We ran PBEsol on trigonal AlBNP [P3m1] (at 8 GPa) and found that its volume strain εV is -4.181 %.
We ran PBEsol on rhombohedral Al4C3 [R-3m] (at 4 GPa) and found that its volume strain εV is -2.283 %.
When GaBP2 [P3m1] (at 3 GPa) is calculated with PBEsol, the volume strain εV is -2.541 %.
We ran PBEsol on 2H-AlN (at 4 GPa) and found that its volume strain εV is -1.896 %.
We ran PBEsol on AlB2-type B2Ti [P6/mmm] (at 5 GPa) and found that its volume strain εV is -1.824 %.
We ran PBEsol on θ-Al2Cu (at 6 GPa) and found that its volume strain εV is -4.845 %.
We ran PBEsol on gamma-CMo (at 5 GPa) and found that its volume strain εV is -1.306 %.
When Os [P63/mmc] (at 1.5 GPa) is calculated with PBEsol, the volume strain εV is -0.342 %.
When gamma-TiAl [P4/mmm] (at 15 GPa) is calculated with PBEsol, the volume strain εV is -9.709 %.
When trigonal CaP2Zn2 [P-3m1] (at 10 GPa) is calculated with PBEsol, the volume strain εV is -10.12 %.
We ran PBEsol on tetragonal BLiO4Si [I-4] (at 15 GPa) and found that its volume strain εV is -11.31 %.
We ran PBEsol on delafossite CuInO2 (at 3 GPa) and found that its volume strain εV is -2.246 %.
When epsilon-H2Ti (at 2.5 GPa) is calculated with PBEsol, the volume strain εV is -1.614 %.
When Be [P63/mmc] (at 10 GPa) is calculated with PBEsol, the volume strain εV is -6.910 %.
When rhombohedral Ba2N [R-3m] (at 2 GPa) is calculated with r2SCAN, the volume strain εV is -8.238 %.
We ran PBEsol on NaHF2 [R-3m] (at 4 GPa) and found that its volume strain εV is -9.604 %.